Computed values

Task: estimate the DD-r2SCAN result for Te on O's site in monoclinic HfO2 [P21/c] (on the O site with 3 Hf neighbours at a mean 2.08 Å, net spin 0 μB at charge 0 and 1 μB at charge -1) (remark: the host also self-traps holes; such values missed their lab check).
Answer: vertical PL energy, valence band hole captured by the defect at q = -1 4.85 eV